| formula | system | functional | remark | potential energy with respect to the substrate at rest and the projectile at infinite separation [eV] |
|---|---|---|---|---|
| H/Si(111) with one H atop every surface Si atom | one impact of a neutral 25 eV Ar atom, incident along the normal, aimed at a point 0.1 Å from the highest Si atom, on a line that passes 0.10 Å from H 1.5 Å above the top and 0.10 Å from Si at the top, slab at 0 K, at the moment of the greatest force on the projectile | r²SCAN | not checked against measurements; one trajectory, not a mean | 7.47 |